Calculated properties

According to r2SCAN meta-GGA, Sn3Ge(110) surface (space group No. 115) has an ionization potential of 4.66 eV.
According to r2SCAN+rVV10, the (110) surface of chalcopyrite ZnSiAs2 (space group I-42d) has an ionization potential of 5.38 eV.
At the r2SCAN+rVV10 level, AgBi2F12(001) surface (space group No. 2) shows an ionization potential of 9.85 eV.
At the r2SCAN+rVV10 level, InAl2Sb3(010) surface (space group No. 9) shows an ionization potential of 4.97 eV.
According to r2SCAN+rVV10, HCl phase III(100) surface has an ionization potential of 8.32 eV.
According to r2SCAN meta-GGA, Mg2Te3O8(110) surface (space group No. 15) has an ionization potential of 6.49 eV.
According to r2SCAN+rVV10, POBr3(010) surface (space group No. 62) has an ionization potential of 7.08 eV.
At the r2SCAN+rVV10 level, the (110) surface of ScRhTe (space group F-43m) shows an ionization potential of 3.64 eV.
At the r2SCAN+U level, Tl2NiMn2O6(0001) surface (space group No. 148) shows an ionization potential of 4.74 eV.
According to r2SCAN+rVV10, the (001) surface of LaBiOS2 (space group P21/m) has an ionization potential of 5.36 eV.
At the r2SCAN+rVV10 level, CuAlTeSe(010) surface (space group No. 9) shows an ionization potential of 5.37 eV.
According to r2SCAN+rVV10, Rb2In2As2O(001) surface (space group No. 12) has an ionization potential of 3.56 eV.
At the r2SCAN+rVV10 level, the (130) surface of Cs4InI5 (space group P4) shows an ionization potential of 5.10 eV.
At the r2SCAN meta-GGA level, Ga2Al4O9(100) surface (space group No. 12) shows an ionization potential of 7.10 eV.
At the r2SCAN+rVV10 level, NaCaCl3(0001) surface (space group No. 148) shows an ionization potential of 7.60 eV.
At the r2SCAN meta-GGA level, Bi2TiO5(310) surface (space group No. 36) shows an ionization potential of 7.01 eV.
At the r2SCAN meta-GGA level, Rb2HgSnSe4(110) surface (space group No. 121) shows an ionization potential of 3.63 eV.
According to r2SCAN meta-GGA, Ca2CoIrO6(010) surface (space group No. 14) has an ionization potential of 5.31 eV.
According to r2SCAN meta-GGA, Na3AlAs2(010) surface (space group No. 72) has an ionization potential of 2.85 eV.
At the r2SCAN meta-GGA level, Li2CN2(101) surface (space group No. 139) shows an ionization potential of 4.71 eV.
According to r2SCAN+U, the (001) surface of Mg4VO5 (space group I4/m) has an ionization potential of 2.42 eV.
According to r2SCAN+U, Ba3FeSbO7(010) surface (space group No. 63) has an ionization potential of 3.26 eV.
According to r2SCAN+rVV10, the (11-20) surface of HgZnSe2 (space group R3m) has an ionization potential of 5.63 eV.
According to r2SCAN meta-GGA, KZnP(11-24) surface (space group No. 194) has an ionization potential of 3.64 eV.
According to r2SCAN+rVV10, ZnInAsSe(11-20) surface (space group No. 160) has an ionization potential of 5.41 eV.
At the r2SCAN meta-GGA level, LiAlGeS4(100) surface (space group No. 82) shows an ionization potential of 6.63 eV.
At the r2SCAN meta-GGA level, La2MgMnO6(10-14) surface (space group No. 148) shows an ionization potential of 6.04 eV.
According to r2SCAN meta-GGA, Na2AgF4(10-2) surface (space group No. 14) has an ionization potential of 6.25 eV.
At the r2SCAN meta-GGA level, KMgP(0001) surface (space group No. 194) shows an ionization potential of 1.76 eV.
According to r2SCAN+rVV10, TeS2(0001) surface (space group No. 166) has an ionization potential of 6.15 eV.
According to r2SCAN meta-GGA, Sr3NiNb2O9(01-12) surface (space group No. 164) has an ionization potential of 5.04 eV.
At the r2SCAN meta-GGA level, the (10-10) surface of Y3CuSnSe7 (space group P63) shows an ionization potential of 5.66 eV.